Computed values

With PBE, we obtain for the ordered Mg$_{0.5}$Zn$_{0.5}$O (11$\bar{2}$0) surface (space group R$\bar{3}$m) (7.6 Å film) a ⟨d$_{NN}$⟩ of 2.057 Å, an extent of the slab's atomic coordinates along the surface normal of 5.992 Å and a shortest interatomic contact of 2.001 Å. Calculations on the Al$_2$Ge$_2$O$_7$ (001) surface (space group C2/c) (4.6 Å film) with PBEsol yield a ⟨d$_{NN}$⟩ of 1.703 Å, an extent of the slab's atomic coordinates along the surface normal of 3.344 Å and a shortest interatomic contact of 1.682 Å. With PBE, we obtain for the WGeSi (010) surface (space group Cmcm) (12.1 Å film) a ⟨d$_{NN}$⟩ of 2.605 Å, an extent of the slab's atomic coordinates along the surface normal of 11.28 Å and a shortest interatomic contact of 2.483 Å. Calculations on a thin (010)-oriented layer of SiCO$_4$ (about 8 Å thick (on the ordered crystal's own axes), with Se for the outermost O) with PBE yield a ⟨d$_{NN}$⟩ of 1.472 Å, a geometric thickness (center to center of the outermost atoms) of 8.702 Å and a first-neighbor distance from a substitutional site to the film's host atoms of 1.768 Å. Calculations on a sheet of CdSbO3 with PBEsol yield a ⟨d$_{NN}$⟩ of 2.003 Å, a geometric thickness (center to center of the outermost atoms) of 2.975 Å, an a of 5.570 Å and an avg. distance from Sb to its 3 NNs of 1.914 Å. Calculations on the ordered KCl$_{0.6}$Br$_{0.4}$ (100) surface (space group Immm) (6.7 Å film) with PBEsol yield a ⟨d$_{NN}$⟩ of 3.088 Å, an extent of the slab's atomic coordinates along the surface normal of 4.627 Å and a shortest interatomic contact of 3.049 Å. Calculations on the (11-20) surface of AlGaN2 (space group P3m1) (7.9 Å film) with PBE yield a ⟨d$_{NN}$⟩ of 1.875 Å, an extent of the slab's atomic coordinates along the surface normal of 6.510 Å and a shortest interatomic contact of 1.784 Å. Calculations on the ordered HgS$_{0.5}$Se$_{0.5}$ (110) surface (space group Pmc2$_1$) (11.0 Å film) with PBEsol yield a ⟨d$_{NN}$⟩ of 2.519 Å, an extent of the slab's atomic coordinates along the surface normal of 9.155 Å and a shortest interatomic contact of 2.407 Å.